Simulation summary

When tetragonal TiCo3Ir2Al2 (P-4m2) is calculated with r2SCAN, the net spin moment is 0.59 μB/atom.
When K4Zn2GeSi (Amm2) is calculated with r2SCAN, the shear modulus G is 9.8 GPa, the modulus of elasticity in tension is 25.0 GPa, the Poisson's ratio ν is 0.28, the mass density is 2.62 g cm⁻³, the bulk modulus under hydrostatic loading is 18.7 GPa and the universal elastic anisotropy (A_U) is 2.1.
We ran r2SCAN on monoclinic Sr3Al4Si2 (C2/m) and found that its optical reflectivity R at 450 nm is 43 %, its optical reflectivity R at 550 nm is 43 %, its optical reflectivity R at 633 nm is 41 % and its optical reflectivity R at 650 nm is 40 %.
When orthorhombic La4Ni3Ge (Pmm2) is calculated with r2SCAN, the bulk resistivity times mean free path along the axis where the product is largest is 40.3 ×10⁻¹⁶ Ω m².
When ScMgB4 (P6/mmm) is calculated with r2SCAN, the real part ε_1 of the complex permittivity for 633 nm light is 4.5 and the dielectric loss factor ε″ at 633 nm wavelength is 9.7.
When cubic TiVMoGa (F-43m) is calculated with HSE06, the calculated energy band gap is 0.00 eV.
We ran r2SCAN on tetragonal CaScIn6 (P4/mmm) and found that its 11 component of the elastic stiffness tensor in Voigt notation is 81.1 GPa, its 12 component of the elastic stiffness tensor in Voigt notation is 37.3 GPa, its 13 component of the elastic stiffness tensor in Voigt notation is 35.5 GPa, its 33 component of the elastic stiffness tensor in Voigt notation is 85.6 GPa, its 44 component of the elastic stiffness tensor in Voigt notation is 27.8 GPa and its 66 component of the elastic stiffness tensor in Voigt notation is 26.2 GPa.
We ran r²SCAN+rVV10 on orthorhombic CsEuMgSe3 (Cmcm) and found that its mean atomic volume is 32.2 A^3/atom.
When triclinic Li3V2O2(PO4)2 (P-1) is calculated with r²SCAN+U shifted to the HSE06 gap, the refractive index for 589 nm light polarised at an angle of 22° to the b-axis is 1.81, the refractive index at 589 nm in a direction 25° from the a axis is 1.85 and the n(589 nm) at 6° from c is 3.00.
We ran HSE06 on NaAg2RuBr8 (P2/m) and found that its calculated energy band gap is 0.00 eV.
When orthorhombic Fe12SiB5 (Immm) is calculated with r2SCAN, the calculated energy band gap is 0.00 eV.
When MgMn3I8 (R-3m) is calculated with r²SCAN+U+rVV10, the average Bader charge of Mg is 1.68 e, the average Bader charge of Mn is 1.22 e and the average Bader charge of I is -0.67 e.
We ran r²SCAN+rVV10 on cubic Sr4As2Te (Fd-3m) and found that its absolute value of the nuclear quadrupole coupling constant of arsenic is 30.9 MHz, its maximum arsenic nuclear quadrupole resonance (NQR) frequency is 15.5 MHz and its principal EFG component V_zz at the Te site is 0.00 ×10²¹ V/m².
We ran r²SCAN+rVV10 on C8H14O12Zn (P-1) and found that its conduction-band density-of-states effective mass is 4.3 m_0, its effective DOS N_c (T = 300 K) is 2.2e+20 cm^-3, its spacing of the two lowest CBs is 0.45 eV, its hole effective mass m_p* is 15 m_0, its m_h* (DOS) is 12 m_0 and its 300 K effective density of valence-band states N_V is 1e+21 cm^-3.
We ran r2SCAN on monoclinic Li6NBr3 (P2_1/c) and found that its mean Li Bader volume is 3.9 Å^3, its mean N Bader volume is 30.6 Å^3 and its mean Br Bader volume is 41.2 Å^3.
We ran HSE06 on orthorhombic Li2CdGeO4 (Pmn2_1) and found that its calculated smallest valence-to-conduction band separation at the same k-point is 4.34 eV and its calculated SOC-corrected band gap is 4.18 eV.